{"compound": "hydroxylated m-HfO2(-111) with 2.3 terminal and 2.3 bridging OH groups per nm²", "system": "reaction O-H* + Si(nPr)(OMe)3 → O-Si(nPr)(OMe)2* + MeOH (first ligand exchange), surface cell area 1.31 nm²", "method": "HSE06-D3(BJ)//r2SCAN+rVV10", "remark": "r2SCAN+rVV10 missed its lab check on barriers; a lower path may exist", "energy barrier measured from the adsorbed state [eV]": 0.68, "E_TS relative to separated reactants [eV]": -1.55, "reverse activation energy from the adsorbed products [eV]": 1.43, "overall activation energy, largest rise from any state to a later one, with desorption included [eV]": 1.15}